First-principles data

Compound & Symmetry & System & measured & Theory & Remark & Result \\
\hline
rhombohedral Zr$_{2}$B (11$\bar{2}$0) & R3m & 9.5 Å film & - & r²SCAN & doubtful: the cells may differ in a second way, such as a distortion that only some of them made, so their differences needn't come from the stated change & vacuum work function 3.2 eV \\
Mg4Pt2AgPd5 & C2/m & - & - & SCAN+rVV10 & doubtful: it includes the strain energy of another functional's geometry & enthalpy of formation -0.6 eV/atom \\
V3Cr & Immm & (010) surface, 4.1 Å film & - & r²SCAN & - & ⟨d$_{NN}$⟩ 2.373 Å; slab thickness d between the centres of the outermost atoms 2.086 Å; min. internuclear distance 2.289 Å \\
rhombohedral CuPt$_{2}$Co$_{4}$ (11$\bar{2}$0) & R$\bar{3}$m & 5.2 Å film & - & r²SCAN & - & net spin moment 1.2 Bohr magnetons per atom \\
tetragonal Zn$_{3}$Cu$_{2}$Nb & P4/mmm & - & - & MACE-MPA-0 (machine-learned potential) & doubtful: it relaxed to a cell whose proportions differ from the given one's by over 8% & V/N 14 Å^3/atom \\
rhombohedral Au$_{6}$SrSi (10$\bar{1}$0) & R$\bar{3}$m & 3.9 Å film & - & r²SCAN & - & vacuum work function 4.1 eV \\
rhombohedral Na$_{3}$Cs$_{3}$As$_{2}$ & R$\bar{3}$m & - & - & SevenNet-l3i5 (machine-learned potential) & - & bulk elastic modulus 12 GPa \\
tetragonal GaTi$_{5}$Sb$_{2}$ & I4/mcm & - & - & PET-OMat-S (machine-learned potential) & - & bulk elastic modulus 115 GPa \\
orthorhombic Rh$_{2}$Ti & Pnma & - & - & optB86b-vdW & doubtful: it includes the strain energy of another functional's geometry & enthalpy of formation -0.7 eV/atom \\
monoclinic potassium tantalum oxide (KTaO$_{3}$) & C2/m & Ge$_{\mathrm{Ta}}$, 1 in 6 & undoped KTaO3 (perovskite, cubic, Pm-3m): band gap = 3.65 eV (77 K, second of two analyses, Faraday effect) & SOGGA11-X & doubtful & calculated largest E$_{g}$ near the Fermi energy 4.918 eV \\
RuC4O4 & Ibam & B substituting for C (site 1 of 2), 1 in 16 & - & r²SCAN & doubtful: the moment doesn't fit the electron count, so bands are partly filled on this k-mesh & calculated largest E$_{g}$ near the Fermi energy 2.299 eV; calculated energy of the lowest unoccupied state relative to the highest occupied state 0.000 eV \\
cubic AgPtZrMg & F$\bar{4}$3m & - & - & SevenNet-0 (machine-learned potential) & without LO-TO splitting & highest phonon wavenumber at q = 0 (without LO–TO splitting) 239 1/cm \\